{"formula": "O interstitial near the amorphous HfO2/amorphous In2O3 interface", "case": "depth 0.0 Å in a-HfO2 from interface 1, q = +2: 1 Hf and 2 O neighbours, q = -2: 2 Hf and 1 In neighbours", "xc": "HISS", "remark": "one site in one model; not converged with the cell's size; the same calculation in HSE06 missed its lab check", "E(+2/+1) − EV, with EV of amorphous In2O3 [eV]": 1.34}